Computed values

a-InGaZnO4, O atom (bonded to 2 In and 1 Ga; 3.16 Å from the defect) at an O vacancy holding two H (charge +2; as one H on metal and a hydroxyl; the missing O was bonded to 1 In, 1 Ga and 1 Zn; nearest metals Zn at 1.9 Å, Ga at 2.0 Å, In at 2.5 Å, Ga at 2.7 Å and Ga at 3.1 Å) / HSE06 on r2SCAN geometries (remark: such values missed their lab check; a learned potential made the glass) / electric quadrupole coupling constant C_Q of the O-17 nucleus 5.79 MHz